First-principles data

| Formula | Symmetry | System | Functional | Result |
|---|---|---|---|---|
| Al3Co2Sm | P6/mmm | +1.5% equibiaxial strain in (0001) | WC | spin polarisation near the Fermi level 71.67 %; largest spin moment on one atom 5.549 μB |
| orthorhombic perovskite lanthanum yttrium oxide | - | - | PBEsol | electron effective mass 2.02 electron masses |
| TiSiC2 | P3m1 | at 12 gigapascals | LDA | electron effective mass 0.87 electron masses |
| Sn4SSe5Te2 | P3m1 | +3% biaxial strain in the (0001) plane | PBE+D3(BJ) | density of states within about 0.4 eV of the Fermi level 0.306 states/eV per atom; mean in-plane stress, positive in tension 1.988 GPa |